Compound; Symmetry; Case; Method; Theoretical widest gap in the density of states around EF [eV]; Theoretical HOMO-LUMO energy gap ΔEHL [eV]
ordered Hg0.5Zn0.5S0.75Se0.25; Pm; neutral S vacancy defect (site 2 of 3), supercell size: 32 atoms; HSE06; 1.610; 1.610
Cd2HgS2Se; Imm2; As atom occupying a Se lattice site, site fraction 1/5; r²SCAN+D3(BJ); 0.323; 0.050
ordered Cd0.8Zn0.2S0.2Se0.8; R3m; neutral antisite S on the Se sublattice (site 1 of 4), supercell size: 30 atoms; r²SCAN+rVV10; 1.046; 1.046
ordered Sr0.5Ca0.5Te2; P4/nbm; -; HSE06; 0.787; 0.787